Calculated properties

vdW-DF-C09 gives KLiNb2O6 (R3) a hole effective mass (harmonic mean over directions) of 1.650 m0.
vdW-DF-C09 predicts that Li5AgCl6 (C2/m) has a hole effective mass (harmonic mean over directions) of 1.711 m0.
PBEsol predicts that CdMgO6Sn2 (#146) (+1% uniaxial strain along [1-100]) has a hole effective mass (harmonic mean over directions) of 2.176 m0, an E(ε) − E(0) of 0.685 meV/atom and a σ (uniaxial, tension positive) of 1.947 GPa.
PBEsol gives LaMg2NbO6 (#225) (remark: doubtful: the gap is so narrow that the bands may be inverted) a hole effective mass (harmonic mean over directions) of 0.752 m0.
PBE predicts that AlGa2N3 (#156) has a hole effective mass (harmonic mean over directions) of 0.447 m0.
PBEsol predicts that O6Sr2TiZr (#87) (-3% biaxial strain in the (110) plane) (remark: doubtful) has a hole effective mass (harmonic mean over directions) of 2.146 m0.
PBE gives AlBiLa2O6 (#187) a hole effective mass (harmonic mean over directions) of 1.143 m0.
PBEsol predicts that C4CdN4S4Zn (#82) (+2.4% uniaxial strain along [001], other dimensions held) has a hole effective mass (harmonic mean over directions) of 4.553 m0, an E(ε) − E(0) of -0.101 meV/atom and a σ (uniaxial, tension positive) of 0.075 GPa.
PBE+D3(BJ) gives Ga3InS2Se2 (#156) (+1% biaxial strain in the (0001) plane) a hole effective mass (harmonic mean over directions) of 0.245 m0, an E(ε) − E(0) of 1.488 meV/atom and an average in-plane stress (tensile positive) of 1.053 GPa.
r²SCAN gives bixbyite Al2O3 (Ia-3) a hole effective mass (harmonic mean over directions) of 4.030 m0.
r²SCAN+D3(BJ) gives AlB6N7 (Fmm2) (at 1 GPa) a hole effective mass (harmonic mean over directions) of 1.138 m0.
PBE predicts that Al2In3N6Sc (#8) has a hole effective mass (harmonic mean over directions) of 1.375 m0.
PBE predicts that Cs3La3Si2Br4 (Cc) has a hole effective mass (harmonic mean over directions) of 1.986 m0, a VRH shear modulus G of 6.70 GPa and a Hill Young's modulus EH of 17.79 GPa.
PBEsol predicts that Cs2LiYF6 (Fm-3m) (remark: doubtful) has a hole effective mass (harmonic mean over directions) of 1.548 m0.
RPBE gives Al2N5Sc2Y (#166) a hole effective mass (harmonic mean over directions) of 0.446 m0.
WC predicts that Cd3Cu2P10 (#160) (+1% uniaxial strain along [1-100]) has a hole effective mass (harmonic mean over directions) of 0.305 m0.
BLYP gives LaO8ScTa2 (#8) (+1% uniaxial strain along [100]) (remark: doubtful) a hole effective mass (harmonic mean over directions) of 4.572 m0.
PBE predicts that O5TiW (#6) (at 7.5 GPa) has a hole effective mass (harmonic mean over directions) of 1.843 m0.
MS2 gives AlGaIn2N4 (#156) a hole effective mass (harmonic mean over directions) of 0.281 m0.
PBE+D3(BJ) predicts that ordered GaTe0.25Se0.75 (#156) (+1% uniaxial strain along [0001], other dimensions held) has a hole effective mass (harmonic mean over directions) of 0.166 m0.
LDA+SOC predicts that ordered W0.5Mo0.5Te2 (#187) (+1.5% biaxial strain in the (0001) plane, other dimensions held) has a hole effective mass (harmonic mean over directions) of 0.370 m0.
LDA predicts that ScInN2 (P4/mmm) has a hole effective mass (harmonic mean over directions) of 0.509 m0, a VRH shear modulus G of 126.9 GPa, a Hill Young's modulus EH of 316.5 GPa, an elastic constant C11 of 403.5 GPa and an elastic constant C12 of 96.88 GPa.
PBEsol gives Lu2MnGeTe5 (P3m1) (remark: doubtful: the gap is so narrow that the bands may be inverted) a hole effective mass (harmonic mean over directions) of 0.423 m0.
GFN1-xTB (tight binding) gives AlB5N6 (#155) a hole effective mass (harmonic mean over directions) of 1.432 m0.